ordered ReSSe$_{0.5}$Te$_{0.5}$, nanosheet
functional: HSEsol
remark: doubtful: this k-mesh is coarse for a metal
E$_{vac}$ − E$_F$: 4.87 eV

Hf$_2$TaSe$_6$ (R$\bar{3}$)
functional: rev-vdW-DF2
E$_f$: -1.14 eV/atom